Calculated properties

ordered Ga0.2Al0.8As (space group I-4m2), under uniaxial strain of +1% in the [110] direction by r²SCAN (remark: doubtful) => electron effective mass m* 0.34 mₑ
Ca3 Hf1 O8 Sr3 (space group C2/m), under uniaxial strain of +1% in the [001] direction by r²SCAN => electron effective mass m* 0.66 mₑ
Ge1 S2 Se2 Sn1 (space group Cm), under biaxial strain of -1% in the (100) plane by r2SCAN+D3(BJ) (remark: doubtful) => electron effective mass m* 0.41 mₑ
zirconium tungstate (space group P-3m1) by N12 => electron effective mass m* 0.84 mₑ
Pb4 S1 Se2 Te1 (space group C2/m), under biaxial strain of +1.5% in the (001) plane by r²SCAN (remark: doubtful) => electron effective mass m* 0.16 mₑ
Li6AsSb (space group P-6m2) by HSEsol => electron effective mass m* 0.27 mₑ
MgPb5Se2Te4 (space group P3m1) by GAM => electron effective mass m* 0.25 mₑ
Ag2 Al2 S3 Te1 (space group C2) by GGA-PBEsol => electron effective mass m* 0.19 mₑ
Cd1 O3 Pb2 (space group I4/mmm) by vdW-DF-C09 => electron effective mass m* 0.37 mₑ
Au2 K1 P1 (space group I-42d), under biaxial strain of -1.5% in the (001) plane by TPSS (remark: doubtful) => electron effective mass m* 0.40 mₑ
orthorhombic I (space group Cmce) by MGGAC => electron effective mass m* 2.65 mₑ
Ba1 La2 Nb2 O9 (space group I4/mmm) by GGA-PBEsol => electron effective mass m* 0.42 mₑ
Cl3 Li1 Na2 O3 W1 (space group R3) by GGA-PBEsol => electron effective mass m* 2.68 mₑ
Al1 As1 Se1 (space group P21/m) by r2SCAN+D3(BJ) => electron effective mass m* 0.28 mₑ
S4 Se1 Te1 Zr3, two-dimensional structure by GGA-PBEsol (remark: doubtful) => electron effective mass m* 0.40 mₑ
ordered In0.25Ga0.75P (space group P3m1), under biaxial strain of -1% in the (10-10) plane by GAM => electron effective mass m* 0.21 mₑ
Mo2 S6 Sn1 (space group P3m1) by TASK (remark: doubtful: the gap is so narrow that the bands may be inverted) => electron effective mass m* 0.76 mₑ
Al1 Mg1 Sc1 Te4 (space group I-4), under uniaxial strain of +1% in the [110] direction, other dimensions fixed by GLLB-SC => electron effective mass m* 0.57 mₑ
keatite (silica), under uniaxial strain of +1.5% in the [001] direction, other dimensions fixed by GGA-PBEsol => electron effective mass m* 0.54 mₑ; vs experiment: SiO2 (amorphous): electron mass 0.5 m_e (film, tunnelling effective mass, thermally grown thin oxide, Fowler-Nordheim tunnelling)
tetragonal calcium titanate perovskite, under uniaxial strain of -0.75% in the [001] direction by GGA-PBEsol (remark: doubtful) => electron effective mass m* 0.74 mₑ
C16H4F6P2O2 (space group P-1) by r2SCAN+D3(BJ) => electron effective mass m* 3.30 mₑ
Cd1 Se3 Te1 Zn3 (space group Imm2) by GGA-PBEsol => electron effective mass m* 0.07 mₑ
Cs2 H1 K1 O8 S2 (space group C2/m), at the lattice parameters of Cs2KHSe2O8 by r²SCAN => electron effective mass m* 0.50 mₑ
Sr2CoAl2O6 (space group C2/m) by r²SCAN => electron effective mass m* 0.39 mₑ
BaMoSe4 (space group I41/a) by LAK => electron effective mass m* 1.02 mₑ
B2 Ge1 Hg1 O6 (space group R-3) by rSCAN => electron effective mass m* 0.48 mₑ
Ga3 S1 Se2 (space group P3m1) by HSE06+D3(BJ) => electron effective mass m* 0.43 mₑ
Bi1 Cs1 F4 (space group C2) by SCAN+rVV10 (remark: doubtful) => electron effective mass m* 1.40 mₑ
Al7P4Sb3 (space group R3m) by rev-vdW-DF2 => electron effective mass m* 0.36 mₑ
Al2 Ba1 O6 Sn1 (space group R-3) by GGA-PBEsol => electron effective mass m* 0.42 mₑ
Sr4MgZnSb4 (space group Cm), -1.5% biaxial strain in the (001) plane by GGA-PBEsol => electron effective mass m* 0.28 mₑ
BiOF (space group R-3m), +1.5% shear strain between [1-100] and [0001] by PBEsol+D3 (remark: doubtful) => electron effective mass m* 0.57 mₑ